Calculated properties

compound & space group & system & functional & remark & result & observed \\
\hline
Ag$_{2}$GaPdY$_{4}$ & R$\bar{3}$m, #166 & substitutional Cd impurity at the Ga site, 1 in every 4 substituted & HSEsol & - & mean density of states in a window of roughly ±0.4 eV centred on E$_{F}$ 0.512 states/eV per atom & - \\
CaPtGe & Imm2 & (100) surface, 8.6 Å film & PET-OMAD-S (machine-learned potential) & - & E$_{surf}$ 1.09 J m-2 & - \\
Fe$_{3}$SnTa$_{2}$ & P6$_{3}$/mmc, #194 & - & r2SCAN meta-GGA & - & mean density of states in a window of roughly ±0.4 eV centred on E$_{F}$ 0.769 states/eV per atom; spin polarization P close to the Fermi level 41.83 %; maximum site-projected spin moment 2.383 Bohr magnetons & - \\
zinc silicate-II & - & substitutional Ni impurity at the Zn site, 1 in every 8 substituted & HSE06 hybrid DFT & - & calculated maximum gap around the Fermi energy 4.288 eV; calculated electronic gap between occupied and empty levels 4.288 eV; net magnetic moment of the simulation cell (spin only) 2 Bohr magnetons; maximum site-projected spin moment 1.734 Bohr magnetons & undoped Zn2SiO4 (willemite, R-3): band gap 5.4 eV \\
ScTaAl4 & F-43m & - & OFR2 & - & mean density of states in a window of roughly ±0.4 eV centred on E$_{F}$ 0.295 states/eV per atom & - \\
Se$_{4}$SnV & P$\bar{1}$, #2 & - & r²SCAN+rVV10 & - & mean density of states in a window of roughly ±0.4 eV centred on E$_{F}$ 0.540 states/eV per atom; spin polarization P close to the Fermi level 55.20 %; G$_{VRH}$ 16.12 GPa; polycrystalline Young's modulus (Hill) 41.97 GPa; maximum site-projected spin moment 1.504 Bohr magnetons; Poisson's ratio (Voigt–Reuss–Hill average) 0.302 & - \\
CsHgNaTe$_{2}$ & I$\bar{4}$m2, #119 & - & MGGAC & - & directional harmonic mean hole mass ⟨1/m$_{h}$*⟩⁻¹ 0.489 m_0 & - \\
BrTe$_{2}$ThTl(110) surface & P2$_{1}$/m, #11 & 8.0 Å thin film & DFT (PBEsol) & - & E$_{surf}$ 0.39 J m-2 & - \\
BaGa2Al4 & Cmmm & - & r2SCAN meta-GGA & doubtful & mean density of states in a window of roughly ±0.2 eV centred on E$_{F}$ 0.282 states/eV per atom & - \\
NaLiZnTe2 & P3m1 & (11-20) surface, 6.6 Å film & r2SCAN meta-GGA & - & E$_{surf}$ 0.32 J m-2 & - \\
Br$_{6}$Cs$_{2}$IrLi(11$\bar{2}$0) surface & P$\bar{3}$m1, #164 & 14.9 Å thin film & r2SCAN meta-GGA & - & IP 5.44 eV & - \\
C$_{5}$Hf$_{4}$Ti$_{4}$ & R3m, #160 & substitutional Mo impurity at the Ti site (3-fold site), doped with 25% molybdenum & r2SCAN meta-GGA & - & mean density of states in a window of roughly ±0.4 eV centred on E$_{F}$ 0.333 states/eV per atom & - \\
Cd$_{2}$MgSe$_{3}$ & Cm, #8 & substitutional P impurity at the Se site (site 2 of 6), 1 in every 12 substituted & DFT-LDA & doubtful & net magnetic moment of the simulation cell (spin only) 0.383 Bohr magnetons; maximum site-projected spin moment 0.075 Bohr magnetons & - \\
AlGa$_{3}$Zn$_{3}$ & R$\bar{3}$, #148 & neutral vacant Al site, supercell size: 28 atoms & optPBE-vdW & - & mean density of states in a window of roughly ±0.4 eV centred on E$_{F}$ 0.322 states/eV per atom & - \\
Ir$_{5}$W$_{4}$Zn(101) surface & P4/mmm, #123 & 11.0 Å thin film & r2SCAN meta-GGA & - & E$_{surf}$ 3.32 J m-2 & - \\
zinc tellurite & Pnma, #62 & - & MACE-MPA-0 (machine-learned potential) & - & bulk modulus 98 GPa & - \\
B$_{2}$BaCo$_{2}$(100) surface & I4/mmm, #139 & 12.6 Å thin film & HSE12 & - & work function 3.21 eV & - \\
AsMnRu$_{2}$ & P4/mmm, #123 & neutral vacant As site, supercell size: 32 atoms & r2SCAN meta-GGA & - & mean density of states in a window of roughly ±0.4 eV centred on E$_{F}$ 0.489 states/eV per atom; spin polarization P close to the Fermi level 58.94 %; net magnetic moment of the simulation cell (spin only) 27.23 Bohr magnetons; maximum site-projected spin moment 3.656 Bohr magnetons & - \\
Pt4GaSn & P4/mmm & - & MACE-MPA-0 (machine-learned potential) & - & G$_{VRH}$ 35.69 GPa; polycrystalline Young's modulus (Hill) 99.20 GPa; C$_{11}$ 187.3 GPa; C$_{12}$ 165.7 GPa; C$_{13}$ 121.1 GPa; C$_{33}$ 174.4 GPa & - \\
Ni$_{6}$Si$_{4}$Zr & P$\bar{6}$m2, #187 & - & MGGAC & doubtful: the average over energy may be far from the value at the Fermi level itself, and can even change the other way & mean density of states in a window of roughly ±0.4 eV centred on E$_{F}$ 0.482 states/eV per atom & - \\
Ga3PAsSb & Cm & - & MS0 & doubtful: it includes the strain energy of another functional's geometry & formation energy per atom -0.25 eV atom⁻¹ & - \\
InScTe$_{3}$ & Cc, #9 & substitutional As impurity at the Te site (next to 1 In and 2 Sc), 1 in every 18 substituted & DFT-LDA & doubtful: it includes the strain energy of another functional's geometry & substitution energy 1.17 eV & - \\
HfSe$_{8}$SnZr$_{2}$ & P$\bar{3}$m1, #164 & neutral vacant Hf site, supercell size: 48 atoms & r²SCAN+D3(BJ) & doubtful: the cell, or its vacuum, may be too small for this result & mean outward relaxation of the nearest neighbours around the defect 0.238 Å; largest atomic shift in the host crystal 1.093 Å & - \\
CsKSb3 & Fmmm & neutral K vacancy, 30-atom cell, from the pure elements & DFT (PBEsol) & - & E$_{f}$ 1.99 eV & - \\
PS$_{2}$Y$_{3}$ & P$\bar{3}$m1, #164 & - & r2SCAN meta-GGA & - & mean density of states in a window of roughly ±0.2 eV centred on E$_{F}$ 0.358 states/eV per atom & - \\
Ru3PtNi3Ge4 & P3m1 & neutral Ge vacancy (8-fold site), 33-atom cell & r2SCAN meta-GGA & - & mean density of states in a window of roughly ±0.4 eV centred on E$_{F}$ 0.734 states/eV per atom & - \\
Al$_{2}$Ni & C2/m, #12 & - & EAM (force field) & - & mean atomic volume 13.3 Å^3/atom & - \\
Ga$_{4}$S$_{2}$SeTe & Pm, #6 & freestanding sheet, 3 ML & HSE06+D3 & - & cleavage energy E$_{cl}$ 0.19 J m-2 & - \\
BaCaZn(110) surface & C2/m, #12 & 8.5 Å thin film & r2SCAN meta-GGA & - & work function 2.24 eV & - \\
Ga6PAs5 & Pm & Si substituting for Ga (site 3 of 6), 1 in 12 & HSE06 hybrid DFT & doubtful: it includes the strain energy of another functional's geometry & substitution energy 1.85 eV & - \\
NiScSi$_{3}$(100) surface & Cmmm, #65 & 7.6 Å thin film & HSE06 hybrid DFT & - & work function 4.64 eV & - \\
AsF$_{5}$Fr$_{2}$O(100) surface & I4mm, #107 & 12.7 Å thin film & r2SCAN meta-GGA & doubtful: the cell isn't fully relaxed & E$_{vac}$ − E$_{CBM}$ 2.17 eV & - \\